r2SCAN gives the (110) surface plane of orthorhombic TeTi [Pnma, orthorhombic] (t_film = 9.7 Å) a work function of 4.11 eV.